formula  system  theory  remark  ⁶⁷Zn C_Q [MHz]
amorphous phase of InGaZnO₄ (3 K/ps quench)  Zn atom (bonded to 4 O; 2.08 Å from the defect) at an O vacancy holding one H (charge +1; as H on metal; the missing O was bonded to 2 In and 1 Zn; nearest metals Zn at 2.1 Å, In at 2.1 Å, In at 2.1 Å, Ga at 3.0 Å and Zn at 3.5 Å)  HSE06 on r2SCAN geometries  such values missed their lab check; a learned potential made the glass  27.8